DFT results

## Sr2Y2Se5 (Pnma, No. 62)
r²SCAN+rVV10 results
magnetization M: 0.00 μB per atom

## MgTiNb2 (P2_1/m, No. 11)
r²SCAN results
remark: the magnetic order is undecided
magnetization M: 0.03 μB per atom